r2SCAN+D3(BJ) run on magnesium silver bismuth antimonide Mg2Ag2BiSb in #74 (remark: doubtful: the cell and its end members may not have kept one structure) finished: energy of mixing from MgAgBi and MgAgSb in the P4/nmm structure = 5.904 meV/atom
OFR2 run on magnesium silver bismuth antimonide Mg4Ag4Bi3Sb in #107 (remark: doubtful: it includes the strain energy of another functional's geometry) finished: energy of mixing from MgAgBi and MgAgSb in the P4/nmm structure = 4.098 meV/atom